Q: What does BEEF-vdW give for HfSi2 in C2/c, monoclinic?
A: The electronic density of states near the Fermi level (within about 0.4 eV) is 0.271 states/eV per atom.

Task: estimate the DFT (r2SCAN) result for V6CrRu5 in Immm, orthorhombic.
Answer: electronic density of states near the Fermi level (within about 0.4 eV) 1.106 states/eV per atom, Voigt–Reuss–Hill shear modulus 110.5 GPa, E_Hill 291.6 GPa, VRH Poisson's ratio 0.319, aggregate compressional wave velocity VP 6.759 km/s and transverse elastic wave velocity in the polycrystal 3.482 km/s

Q: What does PET-OMat-S (machine-learned potential) give for an Al-on-Sn substitution (AlSn) in In4Sn in C2/m, monoclinic (substitution level 1/6) (remark: doubtful: it relaxed to a cell whose proportions differ from the given one's by over 8%)?
A: The substitution energy is 0.4 eV.

Q: What does WC+SOC give for A15-type V3Ge?
A: The electronic density of states near the Fermi level (within about 0.4 eV) is 1.303 states/eV per atom.